K$_{4}$Sn$_{3}$Se$_{8}$ in Ccce | r2SCAN | ΔE$_{f}$: -0.94 eV atom⁻¹
Pd (331) surface in Fm$\bar{3}$m | r2SCAN+rVV10 | work function Φ: 4.95 eV [experiment: Pd (Fm-3m): work function 4.98 eV]
Ag$_{3}$BiTe$_{4}$ (312) surface in I$\bar{4}$2m | r2SCAN+rVV10 | specific surface energy: 0.31 J/m^2
KSmP$_{2}$S$_{6}$ in P2$_{1}$ | HSE06 (remark: 4f levels left out) | calculated minimum direct energy gap: 3.57 eV | calculated band gap including spin-orbit coupling: 3.49 eV
Mg$_{17}$HgAl$_{11}$ (110) surface in Cm | RPBE | ΔE_N (RPBE): -0.60 eV
Mn$_{2}$Ga$_{2}$Si in P$\bar{3}$m1 | r2SCAN | density: 6.37 g/cm^3 | E$_{hull}$ (compound itself excluded from the hull): 114 meV per atom | atomization energy per atom: 3.50 eV atom⁻¹ | N(E$_{F}$): 0.41 per eV per atom
HfGeO$_{4}$ in I4$_{1}$/a | r2SCAN+rVV10 | magnetic moment: 0.00 Bohr magnetons per atom
Ag$_{2}$CdSnS$_{4}$ in Pm, Li$_{\mathrm{i}}$ center | the study of a defect (r2SCAN+rVV10, against HSE06's band edges) | defect formation energy E$_{f}$ (E$_{F}$ at midgap, most favorable chemical potentials): 0.04 eV | energy to form the interstitial from its elemental reservoir at a mid-gap Fermi level: -2.21 eV